Computed values

crystal; space group; system; functional; remark; result
Rh; Fm-3m; suspended (111)-oriented film, 0.66 nm in thickness,, 3 layers of atoms, upper face decorated with ordered oxygen adatoms at an areal density of 8 nm⁻²; PBEsol on rescaled r2SCAN geometries; functionals differ widely on its moments; density of states at the Fermi energy per conductor atom 1.72 states/(eV atom)
TiN; Fm-3m; unsupported nanowire of diameter 0.63 nm with its axis along [111], made, modeled as a periodic Ti12N12 cell of 24 atoms; r2SCAN meta-GGA; magnetic here, unlike the bulk, perhaps spuriously; N(EF) 0.397 states/(eV atom)
RhSi; P213; unsupported nanowire of diameter 1.16 nm with its axis along [110], made, modeled as a periodic Rh27Si27 cell of 54 atoms; RPBE on rescaled r2SCAN geometries; -; N(EF) 0.545 states/(eV atom)
Au; Fm-3m; unsupported nanowire of diameter 1.32 nm with its axis along [100], made, 32-atom repeat unit; PBEsol + non-self-consistent spin-orbit coupling on rescaled r2SCAN geometries; -; N(EF) 0.340 states/(eV atom)
RuAl; Pm-3m; unsupported nanowire of diameter 0.95 nm with its axis along [100], made, modeled as a periodic Al8Ru8 cell of 16 atoms; RPBE on rescaled r2SCAN geometries; functionals differ widely on its moments; N(EF) 1.17 states/(eV atom)
HfSi in the amorphous state; -; quenched from the melt; LDA on PBEsol geometries; a learned potential made the glass; "DOS at the Fermi level 0.50 states/(eV atom); energy above the Pnma crystal 0.344 eV/atom"
Ag; Fm-3m; unsupported nanowire of diameter 0.78 nm with its axis along [110], made, 8-atom repeat unit; PBEsol on rescaled r2SCAN geometries; -; N(EF) 0.271 states/(eV atom)
NiSi2; Fm-3m; suspended (111)-oriented film, 1.86 nm in thickness,, 18-atomic-layer slab, Si-terminated on both sides, unrelaxed spacing of 0.78 Å to the subsurface Ni layer; RPBE on rescaled r2SCAN geometries; -; N(EF) 0.372 states/(eV atom)